{"formula": "Hf6Pt7Al16", "sg": "Fm-3m", "xc": "DFT (r2SCAN)", "energy of formation [eV/atom]": -0.95}